First-principles data

Q: What does r2SCAN give for the NdOsGeSi2(100) surface (I4mm, #107)?
A: The E_vac − E_F is 4.24 eV.

Q: What does r2SCAN give for the (130) surface of HfAsN (Cmcm)?
A: The E_vac − E_F is 4.18 eV.

Task: estimate the r2SCAN result for the VPt8(301) surface (I4/mmm, #139).
Answer: E_vac − E_F 5.51 eV

Q: What does r2SCAN give for the (010) surface of NiIr (Pnma)?
A: The E_vac − E_F is 5.33 eV.

Q: What does r2SCAN give for the La6IrGa2(10-10) surface (P-62m, #189)?
A: The E_vac − E_F is 2.44 eV.

Q: What does r2SCAN give for the Mn3Fe(013) surface (Pmmm, #47)?
A: The E_vac − E_F is 4.11 eV.

Q: What does r2SCAN give for the Co3AlSi5(11-2) surface (C2/c, #15) (NM calculation)?
A: The E_vac − E_F is 4.97 eV.

Task: estimate the r2SCAN result for the (211) surface of TaMo (Pm-3m).
Answer: E_vac − E_F 3.97 eV

Q: What does r2SCAN give for the ThNi2Ir3(21-30) surface (P6/mmm, #191) (NM calculation)?
A: The E_vac − E_F is 4.06 eV.

Task: estimate the r2SCAN result for the PdPtBi2(010) surface (Cmcm, #63).
Answer: E_vac − E_F 4.12 eV

Q: What does r2SCAN give for the Hf5As4(010) surface (Cmce, #64)?
A: The E_vac − E_F is 3.65 eV.

Q: What does r2SCAN give for the Nb3GaSi5(20-1) surface (C2, #5)?
A: The E_vac − E_F is 4.32 eV.

Q: What does r2SCAN give for the (111) surface of BaIrAs2 (C2/m)?
A: The E_vac − E_F is 3.67 eV.

Task: estimate the r2SCAN result for the Mg6Rh(110) surface (Cmcm, #63).
Answer: E_vac − E_F 3.55 eV

Task: estimate the r2SCAN result for the TbAu2TlAs2(0001) surface (P6_3/mmc, #194).
Answer: E_vac − E_F 3.53 eV

Task: estimate the r2SCAN result for the (0001) surface of RbZr2S3 (P-3m1).
Answer: E_vac − E_F 2.03 eV

Task: estimate the r2SCAN result for the (001) surface of Sc3RuC4 (Immm).
Answer: E_vac − E_F 2.16 eV

Task: estimate the r2SCAN result for the Pt4Cu(121) surface (I4/m, #87).
Answer: E_vac − E_F 5.59 eV

Task: estimate the r2SCAN result for the (11-22) surface of Ti3O (P6222).
Answer: E_vac − E_F 3.41 eV

Task: estimate the r2SCAN result for the ZrPd3(0001) surface (P6_3/mmc, #194).
Answer: E_vac − E_F 4.64 eV

Task: estimate the r2SCAN result for the Pt2Zn(001) surface (P2/m, #10).
Answer: E_vac − E_F 5.55 eV

Task: estimate the r2SCAN result for the CoAl3(010) surface (C2/m, #12) (NM calculation).
Answer: E_vac − E_F 4.60 eV

Task: estimate the r2SCAN result for the Sc2NiAs(010) surface (Cmcm, #63) (NM calculation).
Answer: E_vac − E_F 4.38 eV

Task: estimate the r2SCAN result for the (21-30) surface of ScFe3Si2 (P6/mmm).
Answer: E_vac − E_F 3.82 eV

Q: What does r2SCAN give for the Rh2TiAl(102) surface (I4/mmm, #139)?
A: The E_vac − E_F is 3.98 eV.

Q: What does r2SCAN give for the SrAuAl(11-20) surface (P-6m2, #187)?
A: The E_vac − E_F is 3.06 eV.

Q: What does r2SCAN give for the YHfOs4(10-10) surface (P6_3mc, #186)?
A: The E_vac − E_F is 3.58 eV.

Q: What does r2SCAN give for the Hf2W3Re(11-23) surface (R-3m, #166)?
A: The E_vac − E_F is 4.10 eV.

Task: estimate the r2SCAN result for the (101) surface of FeRuIrGe (P4/nmm).
Answer: E_vac − E_F 4.85 eV

Task: estimate the r2SCAN+rVV10 result for the (12-1) surface of Ni12In6TaTe12 (P21/m) (no spin).
Answer: E_vac − E_F 4.74 eV

Q: What does r2SCAN give for the BeSiB2(102) surface (I4_1/amd, #141)?
A: The E_vac − E_F is 4.27 eV.

Task: estimate the PBEsol result for the (0001) surface of Na2Hf3N4 (R-3m).
Answer: E_vac − E_F 3.48 eV